Calculated properties

crystal	space group	theory	compression modulus [GPa]
Zr3GeN2	P63/mmc	r²SCAN	193